First-principles data

With PBEsol, we obtain for Li3Tl [Fm-3m] (-0.5% biaxial strain in the (111) plane) a lowest optical phonon at the zone centre (negative if imaginary) of 187.8 cm⁻¹.